Compound & Case & Method & Remark & Result \\
\hline
hydrogenated a-SiCN containing 39 atom % H (Si$_{36}$N$_{22}$C$_{28}$H$_{54}$ supercell) & reaction Si-C + HBr → Si-Br + H-C of one molecule with one Si-C bond, scissile bond of 1.92 Å chosen to give a low-energy transition structure, attacked Si center bearing 2 N and 2 C, departing C bearing 1 H and 3 Si, angled 93°, 102° and 146° from that bond & r²SCAN+rVV10 & the glass is a bond-switching model & change in zero-point energy on forming the prereaction complex from the gas-phase molecule and the empty glass 0.04 eV; zero-point energy correction to the reaction energy (relative to the free gas and the empty glass) 0.18 eV \\
PSG with a 1:8 P:Si atomic ratio (modeled as Si$_{32}$P$_{4}$O$_{74}$) & reaction P-O + NH3 → P-NH2 + H-O of one molecule with one P-O bond, single representative site, bond length 1.56 Å, bond angle 143° at the leaving O, nearest neighbors 4 O for the attacked P and 1 P and 1 Si for the leaving O & r²SCAN+rVV10 & the glass is a bond-switching model; other bonds change too & change in zero-point energy on forming the prereaction complex from the gas-phase molecule and the empty glass 0.15 eV \\
porous organosilicate glass (SiCOH) with a CH3:Si ratio of 2:3 (Si$_{27}$C$_{18}$O$_{45}$H$_{54}$ model) & reaction Si-CH3 + NH3 → Si-NH2 + CH4 of one molecule with one Si-CH3 bond, scissile bond of 1.84 Å chosen to give a low-energy transition structure, attacked Si center bearing 3 O and 1 C, departing C bearing 3 H and 1 Si, angled 109°, 112° and 112° from that bond & r²SCAN+rVV10 & the glass is a bond-switching model & change in zero-point energy on forming the prereaction complex from the gas-phase molecule and the empty glass 0.04 eV; zero-point energy correction to the transition-state energy relative to the free gas and the empty glass -0.04 eV; zero-point energy correction to the energy of reaction (from the gas-phase molecule and the empty glass, with the by-product released as free gas) 0.00 eV \\
amorphous SiC:H dielectric whose H atomic fraction is 42% (represented by Si$_{40}$C$_{44}$H$_{60}$) & reaction Si-H + NH3 → Si-NH2 + H2 of one molecule with one Si-H bond, at one 1.5 Å Si–H bond selected for a low product energy, attacked Si coordinated by 1 H and 3 C, leaving H by 1 Si & r²SCAN+rVV10 & the glass is a bond-switching model; other bonds change too & change in zero-point energy on forming the prereaction complex from the gas-phase molecule and the empty glass 0.14 eV; zero-point energy correction to the transition-state energy relative to the free gas and the empty glass -0.01 eV \\
Si$_{40}$O$_{40}$N$_{18}$C$_{10}$H$_{14}$ model of amorphous SiOCN with 11 at.% hydrogen & reaction Si-O + HF → Si-F + H-O of one molecule with one Si-O bond, single site chosen for low product energy, bond length: 1.64 Å, attacked Si coordination: 3 O + 1 C, leaving O coordination: 2 Si, bond angle at that O: 144° & r²SCAN+rVV10 & the glass is a bond-switching model & change in zero-point energy on forming the prereaction complex from the gas-phase molecule and the empty glass 0.09 eV; zero-point energy correction to the transition-state energy relative to the free gas and the empty glass 0.01 eV; zero-point energy correction to the reaction energy (relative to the free gas and the empty glass) 0.11 eV \\
organosilicate glass (SiCOH) with one methyl group to each Si (modelled as Si22C22O33H66) & reaction Si-CH3 + HCl → Si-Cl + CH4 of one molecule with one Si-CH3 bond, at one 1.84 Å bond picked as typical, with the attacked Si bonded to 3 O and 1 C, and the leaving C to 3 H and 1 Si at angles of 111°, 111° and 111° to the bond & r²SCAN+rVV10 & the glass is a bond-switching model & change in zero-point energy on forming the prereaction complex from the gas-phase molecule and the empty glass 0.05 eV; zero-point energy correction to the transition-state energy relative to the free gas and the empty glass 0.06 eV; zero-point energy correction to the energy of reaction (from the gas-phase molecule and the empty glass, with the by-product released as free gas) 0.08 eV \\
a-SiO$_{2}$ & reaction Si-O + H2S → Si-SH + H-O of one molecule with one Si-O bond, one bond selected for low E$_{TS}$, r = 1.63 Å, CN(attacked Si) = 4 O, CN(leaving O) = 2 Si, θ(Si–O–Si) = 117° & r²SCAN+rVV10 & a learned potential made the glass & change in zero-point energy on forming the prereaction complex from the gas-phase molecule and the empty glass 0.08 eV; zero-point energy correction to the transition-state energy relative to the free gas and the empty glass -0.01 eV; zero-point energy correction to the reaction energy (relative to the free gas and the empty glass) 0.15 eV \\